First-principles data

- atomic F adsorbed on Si(111), with one Cl on each top Si atom, coverage 0.87 per nm²: r²SCAN+rVV10 (remark: a bond of the surface opens) shortest F_ads–Si_surf bond distance 1.62 Å